Computed values

We ran r2SCAN meta-GGA on LuPt2Al (P63/mmc) and found that its net magnetic moment μ is 0.00 μ_B/atom. When K2Se3 (potassium triselenide) (Pnma) is calculated with HSE06 hybrid DFT, the net magnetic moment μ is 0.00 μ_B/atom.